zincite (zinc oxide), Li-for-Zn substitution neighboring a S-for-O substitution, most favourable atomic arrangement for each defect charge by HSE06 (remark: not checked against measurements) → lowest of the three principal elastic dipole components, charge -1, Fermi level pinned to the VBM (positive = lattice dilation) 6.5 eV, median eigenvalue of P_ij for q = -1 and E_F = E_v (positive = lattice expansion) 7.1 eV, elastic dipole tensor, max. principal value (q = -1, E_F at VBM, > 0 for expansion) 7.7 eV
monoclinic HfO2 (P21/c), interstitial Fe, net spin 4 μB at charge +2 and 3 μB at charge +1 by r2SCAN (remark: the spin is unsure; a lower electronic state was found; such energies were too low in their lab check) → vertical optical emission energy, conduction band to defect, charge +2 before capture 1.18 eV, vertical photoionization energy for electron emission from charge state +1 2.91 eV
C-type yttrium oxide, Sn-for-Y substitution, yttrium site having 6 oxygen neighbours, mean distance 2.28 Å, excess of spin-up over spin-down worth 1 μB at charge -2 and 0 μB at charge -3 by HSE06 (remark: one charge is never the lowest (negative U); the host also self-traps holes; such values missed their lab check) → PL FWHM (0 K, hole capture, initial charge -3) 0.47 eV
intermediate in the aqueous cleavage of the Si-N bond of Si(OPO(OH)2)(OH)2-NHSiH3 (a cluster model of nitride in phosphoric acid) by OH⁻ with N(CH3)4⁺, 3 further explicit waters, etchant at 1 mol/L, its parts already together, associative path; at this point: adduct by B3LYP-D4/C-PCM → length of the Si–N bond to the leaving group 2.015 Å
IGZO (P2/m), missing O atom, Ga and Zn ordered in rows, charge +1, spin 1/2, on the O site with 3 In and 1 Zn at a mean 2.12 Å, about Cs symmetry, nucleus: In with 5 O at 2.12 to 2.20 Å, with the most spin by HSE06 (remark: this charge is never the stable one; the isotropic part lacks core polarization) → indium-115 isotropic HFC constant 1045 MHz, ¹¹⁵In dipolar hyperfine coupling T (A∥ = A_iso + 2T) 30.8 MHz
polar orthorhombic (Pca21) Hf₀.₅Zr₀.₅O₂, lattice-matched to the polar phase's (011) plane under 0% biaxial strain, own minimum-energy orientation, cation disorder from a single Hf₁₆Zr₁₆O₆₄ SQS by r²SCAN+rVV10 → volume per cation site 33.51 Å^3, average in-plane stress (positive = tensile, negative = compressive) 0.1 GPa
Si(100)-(2×1), with one H on each dimer atom, band of the bend of CH bonded to two C (the 7th highest in wavenumber of 7 such; one mode per cell) at the reacting site after the step Si-H* + CoCp2 → Si-C5H5* + CoH(C5H5), 1.2 nm² cell by r²SCAN+rVV10 (remark: not checked against measurements; the product may have lower forms) → IR intensity per cell with the field normal to the surface 1.3 km/mol
amorphous In-Zn mixed oxide with a molar In-to-Zn ratio of 1:2, Zn atom (neighbours O at 1.89, 1.96 and 2.02 Å; H at 1.68 Å; nearest metal Zn at 2.73 Å; 1.68 Å from the defect) at an O vacancy holding one H (charge +1; as H on metal; the missing O was bonded to 1 In and 3 Zn; nearest metals Zn at 1.7 Å, In at 1.9 Å, Zn at 2.2 Å, Zn at 2.7 Å and In at 3.3 Å) by r2SCAN (remark: such values missed their lab check; a learned potential made the glass) → ⁶⁷Zn quadrupolar coupling constant C_Q -22.3 MHz, electric-field-gradient (EFG) asymmetry η 0.45